PBE gives W₃Mo₂ (Fmmm, #69) (-1% biaxial strain in the (001) plane) (remark: doubtful) an energy relative to the unstrained cell of 5.176 meV/atom.
MACE-MPA-0 (machine-learned potential) predicts that ZrTi₃Si₃Ge (Pm, #6) (+1.2% biaxial strain in the (001) plane) has an energy relative to the unstrained cell of 3.332 meV/atom and a mean in-plane stress, positive in tension of 2.795 GPa.
MACE-MPA-0+D3(BJ) (machine-learned potential) predicts that Rb2GeS3 (C2/m) (+1% biaxial strain in the (100) plane) has an energy relative to the unstrained cell of 0.686 meV/atom and a mean in-plane stress, positive in tension of 0.353 GPa.
GFN1-xTB (tight binding) predicts that WMoSe4 (P-3m1) (-1.5% uniaxial strain along [11-20], other dimensions held) has an energy relative to the unstrained cell of 2.153 meV/atom and a uniaxial stress, positive in tension of -2.442 GPa.
WC predicts that Sn₂CSi₅ (Cmm2, #35) (-3% uniaxial strain along [100]) (remark: doubtful) has an energy relative to the unstrained cell of 5.138 meV/atom.
SevenNet-0 (machine-learned potential) gives Sc2GaAlO6 (Cm) (-1.5% uniaxial strain along [100]) an energy relative to the unstrained cell of 1.087 meV/atom and a uniaxial stress, positive in tension of -2.031 GPa.
MACE-MPA-0 (machine-learned potential) gives KInClBr (P4mm, #99) (+2% biaxial strain in the (100) plane) an energy relative to the unstrained cell of 2.416 meV/atom and a mean in-plane stress, positive in tension of 0.566 GPa.
PET-OMat-S (machine-learned potential) predicts that SrSnO₃ (Imma, #74) (-4.5% biaxial strain in the (001) plane, other dimensions held) has an energy relative to the unstrained cell of 61.21 meV/atom and a mean in-plane stress, positive in tension of -17.57 GPa.
PBE predicts that MgCdZn3O5 (R3m) (-3% biaxial strain in the (10-10) plane) has an energy relative to the unstrained cell of 13.04 meV/atom and a mean in-plane stress, positive in tension of -5.140 GPa.
PBEsol gives Ta₂O₅ (Pbam, #55) (+3.38% shear strain between [010] and [100]) an energy relative to the unstrained cell of 1.857 meV/atom and a shear stress of 1.006 GPa.
rev-vdW-DF2 predicts that Rb2PdF6 (Fm-3m) (-2% biaxial strain in the (001) plane) has an energy relative to the unstrained cell of 1.494 meV/atom and a mean in-plane stress, positive in tension of -0.657 GPa.
rigid-ion Morse (force field) gives MgZnO₂ (P3m1, #156) (-1.5% biaxial strain in the (0001) plane) an energy relative to the unstrained cell of 2.760 meV/atom and a mean in-plane stress, positive in tension of -2.591 GPa.
GFN1-xTB (tight binding) gives a nanosheet of WMoS₄ (+3% uniaxial strain in its plane, at right angles to a shortest lattice vector) an energy relative to the unstrained cell of 7.455 meV/atom and a uniaxial stress, positive in tension of 2.548 N/m.
SevenNet-0 (machine-learned potential) gives Si₂GeO₆ (C222, #21) (-1% biaxial strain in the (100) plane) an energy relative to the unstrained cell of 1.557 meV/atom and a mean in-plane stress, positive in tension of -1.674 GPa.
PBEsol predicts that SnSi₃O₈ (C2/m, #12) (+2% biaxial strain in the (010) plane, other dimensions held) has an energy relative to the unstrained cell of 10.61 meV/atom and a mean in-plane stress, positive in tension of 9.576 GPa.
r²SCAN+D3(BJ) gives Hf₃NbS₈ (P2/m, #10) (+3% uniaxial strain along [010], other dimensions held) an energy relative to the unstrained cell of 8.695 meV/atom and a uniaxial stress, positive in tension of 4.306 GPa.
PBE predicts that Ga₃AlP₂As₂ (Cm, #8) (+1.5% uniaxial strain along [001]) has an energy relative to the unstrained cell of 1.785 meV/atom and a uniaxial stress, positive in tension of 1.718 GPa.
PET-MAD-S 1.6 (machine-learned potential) gives Ge₃HfO₈ (Immm, #71) (+0.75% uniaxial strain along [010]) an energy relative to the unstrained cell of 0.681 meV/atom and a uniaxial stress, positive in tension of 2.765 GPa.
PET-OMat-S (machine-learned potential) predicts that HCdOCl (P6₃mc, #186) (+2.4% uniaxial strain along [11-20]) has an energy relative to the unstrained cell of 1.540 meV/atom and a uniaxial stress, positive in tension of 1.216 GPa.
EAM (force field) gives AlCu (R-3m, #166) (-2% biaxial strain in the (0001) plane) an energy relative to the unstrained cell of 11.92 meV/atom and a mean in-plane stress, positive in tension of -7.641 GPa.
PET-OMat-S (machine-learned potential) gives PbSn₂SSe₂ (P-3m1, #164) (-1.2% biaxial strain in the (11-20) plane) an energy relative to the unstrained cell of 2.082 meV/atom and a mean in-plane stress, positive in tension of -1.031 GPa.
PET-OMat-S+D3(BJ) (machine-learned potential) predicts that InGaS2 (P-6m2) (+0.75% biaxial strain in the (0001) plane) has an energy relative to the unstrained cell of 0.808 meV/atom and a mean in-plane stress, positive in tension of 0.761 GPa.
rigid-ion Morse (force field) predicts that Sn₂GeSiO₈ (Pm, #6) (+1.5% biaxial strain in the (001) plane, other dimensions held) has an energy relative to the unstrained cell of 7.680 meV/atom and a mean in-plane stress, positive in tension of 7.629 GPa.
CHGNet 0.3.0 (machine-learned potential) predicts that Ga₂Al₃As₅ (I-4m2, #119) (-0.8% biaxial strain in the (001) plane) has an energy relative to the unstrained cell of 0.217 meV/atom and a mean in-plane stress, positive in tension of -0.164 GPa.
PET-OMat-S (machine-learned potential) predicts that MnCo₃PbGa₃ (R3, #146) (-2% biaxial strain in the (0001) plane) (remark: doubtful: it relaxed to a cell whose proportions differ from the given one's by over 8%) has an energy relative to the unstrained cell of 3.231 meV/atom and a mean in-plane stress, positive in tension of -1.168 GPa.
PBEsol predicts that Ru₅Cu₂Al₇ (P4/mmm, #123) (+2.4% biaxial strain in the (001) plane) has an energy relative to the unstrained cell of 15.04 meV/atom and a mean in-plane stress, positive in tension of 7.615 GPa.
Stillinger-Weber (force field) gives 4H-ZnS (-1.5% biaxial strain in the (0001) plane) an energy relative to the unstrained cell of 3.401 meV/atom and a mean in-plane stress, positive in tension of -2.050 GPa.
PET-OMat-S (machine-learned potential) predicts that Cs₂In₂Br₃F₃ (R3m, #160) (+2.4% biaxial strain in the (0001) plane) has an energy relative to the unstrained cell of 2.775 meV/atom and a mean in-plane stress, positive in tension of 0.573 GPa.
PBEsol predicts that berlinite (AlPO₄) (+0.8% biaxial strain in the (0001) plane) has an energy relative to the unstrained cell of 0.076 meV/atom and a mean in-plane stress, positive in tension of 0.524 GPa.
PET-OMat-S (machine-learned potential) predicts that Ti₂NbN₃ (Immm, #71) (+1.5% uniaxial strain along [100]) has an energy relative to the unstrained cell of 2.253 meV/atom and a uniaxial stress, positive in tension of 4.739 GPa.
PBEsol predicts that AuTe2I (Pmma) (+1.2% biaxial strain in the (001) plane) has an energy relative to the unstrained cell of 1.699 meV/atom and a mean in-plane stress, positive in tension of 0.756 GPa.
PET-OMat-S (machine-learned potential) predicts that In₈As₅Sb₃ (Pm, #6) (-1.5% biaxial strain in the (100) plane) has an energy relative to the unstrained cell of 3.922 meV/atom and a mean in-plane stress, positive in tension of -1.294 GPa.